C7H5Br2NO2 (P-1), +3% uniaxial strain along [001], other dimensions held / r2SCAN+D3(BJ) / average distance from each atom to its closest neighbor: 1.238 Å / min. Br–1NN distance: 1.892 Å / largest Br–ligand distance in the first coordination shell: 1.898 Å
CuBi (Pmma), +2% biaxial strain in the (001) plane, other dimensions held / r2SCAN+D3(BJ) / average distance from each atom to its closest neighbor: 2.659 Å / min. Cu–1NN distance: 2.591 Å / largest Cu–ligand distance in the first coordination shell: 3.223 Å
orthorhombic CsRbLi<sub>2</sub>Br<sub>4</sub> (cesium rubidium lithium bromide) (Imm2, orthorhombic), +1.2% shear, axes [100] and [010] / DFT-r2SCAN / average distance from each atom to its closest neighbor: 2.780 Å / min. Li–1NN distance: 2.478 Å / largest Li–ligand distance in the first coordination shell: 2.612 Å
Zr2OsCo (R-3m), +3% biaxial strain in the (110) plane, other dimensions held / DFT-PBEsol (remark: not the ground state) / average distance from each atom to its closest neighbor: 2.798 Å / min. Os–1NN distance: 2.807 Å / largest Os–ligand distance in the first coordination shell: 2.858 Å
Ba2CuOsO6 (I4/m), -4.5% biaxial strain in the (001) plane, other dimensions held / DFT-PBEsol / average distance from each atom to its closest neighbor: 2.049 Å / min. O–1NN distance: 1.884 Å / largest O–ligand distance in the first coordination shell: 1.928 Å
rhombohedral CsIrF<sub>6</sub> (cesium iridium fluoride) (R-3m, rhombohedral), +1.5% [0001] uniaxial strain, lateral dimensions fixed / DFT-r2SCAN / average distance from each atom to its closest neighbor: 2.050 Å / min. Ir–1NN distance: 1.903 Å / largest Ir–ligand distance in the first coordination shell: 1.903 Å
Cd4Pd2GaAl (P-6m2), +2.4% biaxial strain in the (0001) plane, other dimensions held / DFT-r2SCAN / average distance from each atom to its closest neighbor: 2.747 Å / min. Pd–1NN distance: 2.602 Å / largest Pd–ligand distance in the first coordination shell: 3.016 Å
monoclinic PbCdAu<sub>2</sub>S<sub>3</sub>Te (Cm, monoclinic) / DFT-PBEsol (remark: doubtful: the cell's symmetry or starting geometry may have kept it from a lower structure) / average distance from each atom to its closest neighbor: 2.512 Å / average of the 4 shortest interatomic distances from the Au site: 2.506 Å